crystal & symmetry & system & method & surface energy [J/m2] \\
\hline
Zr11Ge5O32 & P-4 & (101) surface & DFT-r2SCAN & 1.39 \\